| compound | space group | case | experiment | theory | remark | result |
|---|---|---|---|---|---|---|
| (11-20)-oriented rhombohedral hafnium platinum nickel silicide Hf2PtNiSi2 surface | R3m | 6.3 Å slab | - | r2SCAN+rVV10 | - | γ_surf 2.55 J m⁻² |
| Sn6CuAg5 | R-3 | - | - | HSEsol | doubtful: the cell and its end members may not have kept one structure | mixing energy relative to SnCu and SnAg in the P63/mmc structure 6.750 meV atom⁻¹ |
| trigonal Nb6FeSn2 intermetallic | P31m | - | - | PBEsol+DMFT | - | largest long-lived d-shell local moment in the paramagnetic state 0.196 μ_B; maximum equal-time d-shell moment 1.790 μ_B |
| orthorhombic Mn3Fe4 intermetallic | Fmm2 | - | - | MEAM (force field) | - | shear modulus (VRH average) 67.55 GPa; modulus of elasticity (Hill average) 177.3 GPa; Poisson's ratio (Voigt–Reuss–Hill average) 0.312 |
| (100)-oriented tetragonal cobalt titanium germanide CoTi2Ge2 surface | P4/mbm | 9.1 Å slab | - | HSE06 hybrid DFT | - | density of states within about 0.2 eV of the Fermi energy 0.342 states/eV per atom |
| tetragonal NbRh2Al3 intermetallic | P4/mmm | (110) surface, 10.4 Å slab | - | HSEsol+SOC | - | work function 4.54 eV |
| monoclinic PtPd5 intermetallic | C2/m | neutral interstitial nitrogen atom, periodic cell with 36 atoms | - | BEEF-vdW | - | density of states within about 0.4 eV of the Fermi energy 1.511 states/eV per atom |
| Co2PtCu4 | P1 | - | - | v2-sregTM | - | density of states within about 0.4 eV of the Fermi energy 0.639 states/eV per atom; spin polarisation near the Fermi level -51.77 %; maximum atom-resolved spin moment 1.755 μ_B |
| tetragonal strontium gold nitride Sr4Au2N | I4/mmm | - | - | DFT (PBEsol) | - | theoretical band-gap energy 0.00 eV |
| triclinic Sn2GeSi2 | P1 | neutral germanium vacancy (next to 1 Si and 3 Sn), 30-atom host supercell, chemical potentials taken from the elemental phases | - | r2SCAN+SOC | doubtful: it includes the strain energy of another functional's geometry | ΔEf 2.30 eV |
| Ti4Co | I4/m | Ir substituting for Co, 1 in 5 | - | r2SCAN meta-GGA | - | density of states within about 0.4 eV of the Fermi energy 1.197 states/eV per atom |
| monoclinic Y2AlCoIr2 intermetallic | C2/m | - | - | DFT (PBEsol) | - | ΔEf -0.73 eV per atom |
| β-InSe | P63/mmc | cadmium on the indium site, on 1 of 16 sublattice sites | - | DFT-LDA | doubtful: it includes the strain energy of another functional's geometry | ΔE_sub 0.69 eV |
| orthorhombic Pt5Pd4 intermetallic | Immm | (010) surface, 4.1 Å slab | - | EAM (force field) | - | γ_surf 2.35 J m⁻² |
| Sr3Pt4Al4 | I-42m | neutral Pt interstitial, 33-atom cell, from the pure elements | - | r2SCAN meta-GGA | - | ΔEf 0.45 eV |
| (100)-oriented tetragonal lanthanum gold silver germanide LaAuAgGe2 surface | I-4m2 | 8.7 Å slab | - | HSE06 hybrid DFT | doubtful: it includes the strain energy of another functional's geometry | γ_surf 1.18 J m⁻² |
| monoclinic magnesium cadmium zinc oxide Mg6CdZnO8 | C2/m | neutral interstitial fluorine atom, 32-atom host supercell, chemical potentials taken from the elemental phases | - | SevenNet-l3i5 (machine-learned potential) | - | ΔEf 0.28 eV |
| beta-BiI | C2/m | neutral iodine vacancy (site 2 of 2), periodic cell with 24 atoms | - | r2SCAN+D3(BJ) | - | average outward displacement of the defect's nearest neighbors -0.279 Å; maximum atomic displacement in the host lattice 0.354 Å |
| tetragonal Y3Ag2Al intermetallic | P4/mmm | - | - | PET-OMat-S (machine-learned potential) | - | V/N 24.0 Å³/atom |
| (010)-oriented orthorhombic nickel tin antimonide NiSnSb surface | Pmn21 | 10.9 Å slab | - | r2SCAN meta-GGA | - | mean distance to the closest neighbouring atom 2.487 Å; film thickness (nucleus to nucleus) 10.44 Å; separation of the closest pair of atoms 2.425 Å |
| (100)-oriented tetragonal copper germanide Cu3Ge surface | I4/mmm | 11.0 Å slab | Cu3Ge (ε1, orthorhombic, Pmmn): work function = 4.47 eV (film, epitaxial on c-plane sapphire, average, calibrated against HOPG, KPFM) | r2SCAN meta-GGA | - | work function 4.67 eV |
| rhombohedral lead tin sulfide PbSnS2 | R-3m | aluminum on the tin site, on 1 of 7 sublattice sites | - | r2SCAN meta-GGA | - | ΔE_sub -0.56 eV |
| HfMo2Ga2 intermetallic | - | (100)-oriented slab, ~10 Å thick, indexed on the ordered crystal's axes, outermost Ga replaced by Al | - | DFT (PBEsol) | - | mean distance to the closest neighbouring atom 2.563 Å; separation of the outermost nuclei along the surface normal 8.983 Å; dNN between a substituted site and the rest of the film 2.492 Å |
| tetragonal magnesium manganese telluride MgMn2Te4 | I41/amd | - | - | r2SCAN meta-GGA | - | a-axis length 8.320 Å; c-axis length 11.77 Å |
| Hf4Zr2CN5 | C2/m | O substituting for N (site 2 of 3), 1 in 15 | - | DFT-LDA | doubtful: it includes the strain energy of another functional's geometry | ΔE_sub -1.08 eV |
| Sc4CSn2 | I4/mmm | (001) surface, 22.2 Å film | - | r2SCAN+D3(BJ)-ATM | - | work function 3.58 eV |
| rhombohedral indium gallium aluminum phosphide InGa3Al4P8 | R3m | neutral gallium on the aluminum site (site 2 of 4), periodic cell with 48 atoms | - | GW (G₀W₀@PBEsol) | - | theoretical widest gap in the density of states around EF 1.572 eV; theoretical gap between the highest occupied and lowest unoccupied levels 1.572 eV |
| (010)-oriented orthorhombic scandium hafnium palladium germanide Sc2HfPd3Ge3 surface | Amm2 | 17.4 Å slab | - | DFT (PBEsol) | - | density of states within about 0.2 eV of the Fermi energy 0.606 states/eV per atom |
| tetragonal Ta5Mo4Pt intermetallic | P4/mmm | (101) surface, 12.6 Å slab | - | HSE06 hybrid DFT | doubtful: it includes the strain energy of another functional's geometry | γ_surf 3.24 J m⁻² |
| triclinic InLiI4O12 | P-1 | 2D form, layer count 1 | - | r2SCAN+D3(BJ) | - | ionisation energy 7.26 eV |
| Mg7In2Ga | P3m1 | neutral Ga vacancy, 70-atom cell | - | r2SCAN meta-GGA | - | average outward displacement of the defect's nearest neighbors -0.070 Å; maximum atomic displacement in the host lattice 0.574 Å |
| monoclinic iron arsenide FeAs4 | C2/m | sulfur on the arsenic site (next to 3 As and 1 Fe), on 1 of 24 sublattice sites | - | r2SCAN+rVV10 | doubtful: the reference from which the result counts may be unsound | ΔE_sub 0.58 eV |